First-principles data

* MgCd3S2Se2 [Cm]: DFT-PBEsol (remark: doubtful) one-third of the trace of the high-frequency dielectric tensor 6.400
* CdGeI4 [Pm], freestanding sheet, 3-layer: LAK calculated energy gap 2.31 eV
* AcN [P63mc], La substituting for Ac, 1 in 18: DFT-PBEsol substitution energy -0.39 eV
* ordered Ga0.8Al0.2N [I-4], (100) surface plane, slab thickness = 14.1 Å: PET-MAD-S 1.6 (machine-learned potential) specific surface energy 3.70 J/m²
* LiInO2 [I41/amd], (001) surface, 7.1 Å film: HSE06@PBE valence band maximum below the vacuum level 6.56 eV
* CaSiGe [R3m]: DFT-r2SCAN crystallographic density D_x 3.367 g/cm³, mean NN distance 2.680 angstrom, mean nearest-neighbour (NN) distance of silicon for a coordination number of 3 2.475 angstrom, mean nearest-neighbour (NN) distance of germanium for a coordination number of 3 2.475 angstrom
* PtNiSi2 (platinum nickel silicide) [P4mm]: DFT (LDA) (remark: doubtful: it includes the strain energy of another functional's geometry) formation enthalpy -0.56 eV atom⁻¹
* K2MoO4 [P-1], Sr substituting for K (site 2 of 2), 1 in 8: DFT-PBEsol (remark: doubtful: the moment doesn't fit the electron count, so bands are partly filled on this k-mesh) total magnetic moment per cell 0.804 μ_B, maximum site-projected spin moment 0.258 μ_B